compound  case  functional  remark  adsorption energy ΔE$_{ads}$ of HCl on the bare slab, normalized per pair of surface charges added (negative if stabilizing) [eV]
isolated slab with 6 metal-atom layers built from bulk ferroelectric Pca21 ZrO$_{2}$ in the (001) orientation  polar direction c, 27 Å² surface cell with 1 H⁺ attached to the negative face and 1 Cl⁻ to the positive face  r²SCAN on r²SCAN+rVV10 geometries  not checked against measurements; rough, as the bare film leaves this phase  -1.015